First-principles data

According to rev-vdW-DF2//r²SCAN+rVV10, the reaction O-H* + Co(acac)3 → O-Co(acac)2* + Hacac (first ligand exchange) on α-cristobalite SiO2(101) with 4.9 single silanols per nm² (1.63 nm² cell) (remark: not checked against measurements) has a ΔE_ads before reaction (negative if bound) of -1.22 eV, an E_rxn (separated products vs. separated reactants) of 0.46 eV, an energy of reaction from isolated reactants to adsorbed products, before any product desorbs of -0.91 eV and a product desorption energy of 1.37 eV.